Q: What does r2SCAN give for benitoite-type KCaP3O9 (remark: signs depend on the cell's orientation)?
A: The ionic contribution to the electro-optic coefficient r22 is -0.24 pm/V.

Task: estimate the r2SCAN result for clerite (MnSb2S4) (at T = 300 K).
Answer: κ_lat 1.4 W m⁻¹ K⁻¹, isotope-pure lattice thermal conductivity (LTC) 1.4 W m⁻¹ K⁻¹, phonon thermal conductivity κph in grains of size 100 nm 1.1 W m⁻¹ K⁻¹, phonon thermal diffusivity Dph 0.83 mm²/s, isochoric heat capacity Cv 1.67 MJ/(m³ K) and mode-heat-capacity-weighted average anharmonic linewidth as a percentage of frequency 4.8